Calculated properties

* ABC-type thermal ALD of Mo on Mo(110) (A = Mo(CH2CHCHCH2)3, B = CH3CH2I, C = H2), doses: 10 Pa for 2 s then 100 Pa for 10 s then 100 Pa for 10 s, with 5 s purges: a mean-field microkinetic model on optB88-vdW//rev-vdW-DF2 (worse than guessing on published processes) (remark: this model missed its lab check; the precursor already loosens a ligand as it lands; the model has no sink for the precursor's carbon, so any that stays limits growth; no growth of Mo, with solid MoC favoured; that may be false, as this functional puts deposition too far uphill) net Mo growth per cycle (100 °C) 0.00 atoms/nm²